DFT results

DFT (r2SCAN) gives tetragonal NbLaPO (space group No. 129) an avg. Bader vol. (La) of 19.6 Å³, an avg. Bader vol. (Nb) of 16.8 Å³, an avg. Bader vol. (P) of 26.2 Å³ and an avg. Bader vol. (O) of 13.2 Å³.
DFT (r2SCAN) gives tetragonal Ir2MoTa (space group No. 139) an avg. Bader vol. (Ta) of 12.2 Å³, an avg. Bader vol. (Mo) of 13.3 Å³ and an avg. Bader vol. (Ir) of 17.8 Å³.
DFT (r2SCAN) gives tetragonal AgCuSc2 (space group No. 123) an avg. Bader vol. (Sc) of 11.9 Å³, an avg. Bader vol. (Cu) of 23.1 Å³ and an avg. Bader vol. (Ag) of 26.7 Å³.
DFT (r2SCAN) gives Pd6Cu2Sb (space group C2/m) an avg. Bader vol. (Pd) of 15.8 Å³, an avg. Bader vol. (Cu) of 11.5 Å³ and an avg. Bader vol. (Sb) of 16.1 Å³.